When PtPd3Ge2Si2 (space group Pm) (at 2 GPa) is calculated with GGA-PBEsol, the volume is 15.1 Å³/atom. When In₂TeSe (space group Cm) is calculated with PBE+D3(BJ), the volume is 32.4 Å³/atom. When D022 Al₃Ti (space group I4/mmm) is calculated with EAM (force field) (remark: doubtful: it relaxed to a cell whose proportions differ from the given one's by over 8%), the volume is 16.7 Å³/atom. When CuRuTaTi (space group F4̄3m) (at p = 4 GPa) is calculated with MACE-MPA-0 (machine-learned potential), the volume is 14.8 Å³/atom.